DFT results

Formula; Space group; System; Theory; E_strain [meV atom⁻¹]; Average in-plane stress (tensile positive) [GPa]
tetragonal Cd1 Hg2 Se5 Zn2; I-4m2; +1% equibiaxial strain in (001); vdW-DF-cx; 0.641; 0.387